[r2SCAN+rVV10] adsorbate-free wurtzite-type ZnO(10-10), F atom (bonded to 2 Zn of the surface) of reacted NF3 (split into FN (on O) and 2 × F (on Zn)), coverage 0.75 × 10¹⁴ cm⁻² (remark: other products may be lower): shortest F–Zn bond length to the surface = 1.90 Å, largest F(adsorbate)–Zn(surface) bond distance = 2.10 Å, height h above the top non-H atom of the adsorbate-free slab = 1.4 Å